DFT results

Crystal; Space group; Case; Theory; Remark; Lowest change in an atom's Voronoi volume from the bulk (at the Cd core) [%]; Highest change in an atom's Voronoi volume from the bulk (at the Cd core) [%]
CdTe (cadmium(II) telluride); F4̄3m, no. 216; 90° Lomer dislocation, dislocation with b = 1/2⟨110⟩ lying along ⟨110⟩ in the (001) slip plane, lowest-lying core structure located, periodic dipole model, 23 Å between cores; r²SCAN; "not checked against measurements; the crystal between the cell's cores is strongly sheared"; -7.0; 17.9